r²SCAN+U run on MgNpO4 [Cmmm] finished: Np 6d electron count per atom (filled states) = 1.6, centroid of the occupied Np 6d PDOS (E_VBM = 0) = -3.61 eV, Np 5f electron count per atom (filled states) = 3.5, centroid of the occupied Np 5f PDOS (E_VBM = 0) = -1.65 eV, O 2p electron count per atom (filled states) = 4.7, centroid of the occupied O 2p PDOS (E_VBM = 0) = -2.50 eV
r²SCAN run on HfCo₄Si₂ [P4₂/mnm, tetragonal] finished: ⟨V_Bader⟩(Hf) = 13.1 Å3, ⟨V_Bader⟩(Co) = 11.7 Å3, ⟨V_Bader⟩(Si) = 13.7 Å3
r²SCAN+rVV10 run on C5H6ClN3O2 [P-1] finished: Pugh's ratio B/G = 1.95, longitudinal sound velocity vL = 3.87 km/s, vt = 2.13 km/s, average sound speed v_avg = 2.38 km/s, Debye temperature TD = 330 K, minimum phonon thermal conductivity = 0.98 W m-1 K-1
r²SCAN+rVV10 run on C₁₅H₁₁N₃O₄S [P2₁, monoclinic] finished: average Bader charge of C = 0.10 e, average Bader charge of H = 0.13 e, average Bader charge of O = -0.94 e, average Bader charge of N = -0.78 e, average Bader charge of S = 3.19 e
r²SCAN run on Ti₄PdBi₂ [I4/mcm, tetragonal] finished: Bi 6p electron count per atom (filled states) = 3.8, mean energy of the filled bismuth 6p states measured from the Fermi level = -3.12 eV
r²SCAN+rVV10 shifted to the HSE06 gap run on Na₃LiBr₄ [Cmmm, orthorhombic] finished: absorption threshold for vertical transitions at α = 1 μm⁻¹ = 5.62 eV, calculated blueshift of the absorption onset from the bandgap = 0.01 eV, absorption threshold for vertical transitions at α = 10 μm⁻¹ = 6.33 eV, coefficient of direct absorption for 589 nm light = 0.00 per μm, photovoltaic efficiency limit of a 0.5 μm film from direct optical transitions = 0.0 %
r²SCAN run on Ag₅SeF₄ [I4/m, tetragonal] finished: wavelength of the reflectance dip = 740 nm, minimum reflectance of the dip = 11 %
r²SCAN run on PdSnSe₂ [Pmn2₁, orthorhombic] finished: wavelength of the reflectance dip = 560 nm, minimum reflectance of the dip = 48 %
r²SCAN+U run on Ac₂ZnCoO₆ [Fm3̄m, cubic] finished: largest sphere-integrated spin magnetisation = 1.09 Bohr magnetons
r²SCAN run on In8Ga2Sn [C2/m] finished: R at λ = 450 nm = 88 %, R at λ = 550 nm = 88 %, R at λ = 633 nm = 88 %, R at λ = 650 nm = 88 %
r²SCAN run on D022 Mn₃Ge finished: net magnetization = 0.29 μ_B/atom; vs experiment: saturation moment per atom = 0.23 μB (D0_22, 298 K, composition Mn3.4Ge)
r²SCAN run on Hf3Zr2As2 [C2/m] finished: CIE 1976 lightness = 77, CIELAB a* = 0.00, CIE b* = 3, colour coordinate C* (CIELAB) = 3
r²SCAN run on Fe₄Pd₄Pt [I4/mmm, tetragonal] finished: R at λ = 450 nm = 63 %, R at λ = 550 nm = 64 %, R at λ = 633 nm = 63 %, R at λ = 650 nm = 62 %
r²SCAN+U+rVV10 run on ScInCrCl₆ [C2, monoclinic] finished: formation enthalpy = -1.72 eV atom⁻¹
r²SCAN run on Sr₂CaAu [Cmcm, orthorhombic] finished: mean atomic volume = 38.6 Å³/atom
r²SCAN run on BaPbO₂ [P2₁/c, monoclinic] finished: formation enthalpy = -2.06 eV atom⁻¹
r²SCAN run on KEuPd4 [F-43m] finished: Vzz(K) = 0.00 ×10²¹ V/m², Vzz(Eu) = 0.00 ×10²¹ V/m², Vzz(Pd) = -10.2 ×10²¹ V/m², Pd quadrupolar asymmetry parameter ηQ = 0.00, absolute value of eQV_zz/h at the palladium nucleus = 163 MHz, highest pure quadrupole resonance frequency of palladium = 49.0 MHz
r²SCAN+rVV10 run on Au2O(SeO3)2 [Pba2] finished: hole effective mass along a = 19 m0, effective hole mass along the crystallographic c axis = 39 m0
r²SCAN run on Pd₆Au₅Ge [Immm, orthorhombic] finished: dNN(Pd–Ge) = 2.50 angstrom, dNN(Pd–Au) = 2.72 angstrom
HSE run on BaPtO₂ [Cmcm, orthorhombic] finished: calculated electronic band gap = 1.89 eV
r²SCAN+U+rVV10 run on NaTlMnCl₄ [P2₁/m, monoclinic] finished: electron band mass = 1.30 m0
r²SCAN run on WPt₆Cu [P4/mmm, tetragonal] finished: R at λ = 450 nm = 71 %, R at λ = 550 nm = 71 %, R at λ = 633 nm = 69 %, R at λ = 650 nm = 68 %
r²SCAN run on Ti₃VGa₂C₂ [P3m1, trigonal] finished: CIE 1976 lightness = 76, CIELAB a* = -1, CIE b* = 2, colour coordinate C* (CIELAB) = 2
HSE run on K₃Au₃Sb₂ [R3̄m, rhombohedral] finished: calculated smallest direct band-gap energy Eg,dir = 1.42 eV, calculated band gap with SOC = 1.10 eV, calculated minimum direct band gap with spin-orbit coupling = 1.10 eV